Computed values

Q: What does PBEsol on r2SCAN+rVV10 geometries give for an unsupported (010) nanosheet comprising 6 cationic layers of antipolar Pbca-Hf0.5Zr0.5O2 (Miller indices referred to a 10.0 × 5.2 × 5.1 Å cell, alternating Hf and Zr planes, under -3% biaxial strain, clean surfaces) (remark: not checked against measurements)?
A: The surface formation energy (mean of both faces, relative to the equally strained crystal) is 1.83 J m⁻², the energy relative to the unstrained bulk monoclinic (P21/c) phase is 562.0 meV per cation, the energy of the equally strained parent crystal relative to the unstrained bulk monoclinic (P21/c) phase is 106.9 meV per cation and the absolute vacuum-level difference between the two surfaces is 0.03 eV.